rock-salt CaSe (Fm-3m, #225) was studied in DFT-LDA, where its average ε∞ equals 6.039, its mean long-wavelength refractive index equals 2.457 and its linear birefringence (e-ray index minus o-ray index) equals 0.000. As measured, it has an electronic permittivity of 5.1 (rock-salt) and a refractive index of 2.274 (B1, at 589 nm).